Computed values

Ca₈Rh₂Ge in #8 by r2SCAN => mean Bader effective charge Q_B of Ca 1.16 e, mean Bader effective charge Q_B of Rh -3.32 e, mean Bader effective charge Q_B of Ge -2.61 e
Fe₂NiRh in #139 by r2SCAN => mean Bader effective charge Q_B of Fe 0.52 e, mean Bader effective charge Q_B of Ni -0.23 e, mean Bader effective charge Q_B of Rh -0.81 e
Na2Si2O5 in Pbcn by r2SCAN => mean Bader effective charge Q_B of Na 0.88 e, mean Bader effective charge Q_B of Si 3.33 e, mean Bader effective charge Q_B of O -1.69 e
MgPd₅Ag₄ in #123 by r2SCAN => mean Bader effective charge Q_B of Mg 1.59 e, mean Bader effective charge Q_B of Pd -0.39 e, mean Bader effective charge Q_B of Ag 0.09 e
Ra₃Mg₂As₄ in #12 by r2SCAN+rVV10 => mean Bader effective charge Q_B of Ra 1.34 e, mean Bader effective charge Q_B of Mg 1.55 e, mean Bader effective charge Q_B of As -1.78 e
Cs₄SrCl₆ in #167 by r2SCAN+rVV10 => mean Bader effective charge Q_B of Cs 0.86 e, mean Bader effective charge Q_B of Sr 1.60 e, mean Bader effective charge Q_B of Cl -0.84 e
InSnSe in #164 by r2SCAN+rVV10 => mean Bader effective charge Q_B of In 0.85 e, mean Bader effective charge Q_B of Sn -0.07 e, mean Bader effective charge Q_B of Se -0.78 e
Ba3SnP4 in Pnma by r2SCAN+rVV10 => mean Bader effective charge Q_B of Ba 1.33 e, mean Bader effective charge Q_B of Sn 0.79 e, mean Bader effective charge Q_B of P -1.20 e